First-principles data

At the DD-r²SCAN level, the (O_C + N_C) complex in 4H-silicon carbide (most stable geometry for each charge state) (remark: its two charges lie on unlike sites or axes; not checked against measurements) shows a transition level above valence band (+1/-1) of 3.01 eV, a pressure coefficient of the transition level's height above the valence band (+1/-1) of 13 meV/GPa and a pressure coefficient of the transition level's depth below the conduction band (+1/-1) of -10 meV/GPa.
At the HSE06 on r²SCAN geometries level, an extra Tl atom in amorphous InGaZnO4 (mean over cells' lowest sites) (remark: not checked against measurements; a learned potential made the glass; charge or spin leaves the guest in some cells; an electronic state is unsure; a charge between them is left out, as it didn't stay on the guest) shows a transition level above valence band (+3/+1) of 1.54 eV.
At the DD-r²SCAN level, the (V_Si + Ge_Si) complex in silicon (N↑ − N↓ equivalent to 1 μB at q = -1 and 0 μB at q = -2, higher-lying local minimum at q = -1) shows a transition level above valence band (-1/-2) of 1.01 eV and a transition level below conduction band (-1/-2) of 0.14 eV.
At the DD-RSH-CAM level, Ga_Ge in alpha-quartz germanium oxide (remark: not converged with the cell's size; the host's gap may be too wide; this method missed its lab check) shows a transition level above valence band (+3/0) of 3.23 eV and a transition level below conduction band (+3/0) of 5.44 eV.
According to HISS, Fe_Ga in β-gallia (at the Ga site with 6 O neighbors (average distance 2.00 Å), spin moment 4 μB in the +1 charge state and 5 μB in the 0 charge state) (remark: the spin is unsure; this method missed its lab check) has a transition level above valence band (+1/0) of 0.79 eV and a transition level below conduction band (+1/0) of 4.60 eV.
At the G₀W₀@r²SCAN + r²SCAN relaxation energies level, S_Ge in zinc-blende GeSi (space group #216) (remark: not converged with the cell's size; not checked against measurements) shows a transition level above valence band (+2/+1) of 0.41 eV and a transition level above valence band (+1/0) of 0.84 eV.
At the DD-r²SCAN level, As_N in β-silicon nitride (at the N site with 3 Si neighbors (average distance 1.74 Å), spin moment 0 μB in the -2 charge state and 1 μB in the -3 charge state) (remark: it has rearranged away from the named sites; one charge is never the lowest (negative U)) shows a transition level above valence band (-2/-3) of 5.96 eV and a transition level below conduction band (-2/-3) of 0.99 eV.
According to DD-RSH-CAM + a hydrogenic model with r²SCAN's band mass, Er_Mo in molybdenite (molybdenum(IV) sulfide) (space group #194) (remark: the carriers may be the host's own; this method missed its lab check; 4f levels left out) has a transition level above valence band (0/-1) of 0.09 eV and a transition level below conduction band (0/-1) of 1.38 eV.